Calculated properties

We ran DFT-HSE06 on Ta3Mo5 in Cmmm, no. 65 and found that its D(E) averaged from about 0.4 eV below to about 0.4 eV above EF is 0.466 states/eV per atom.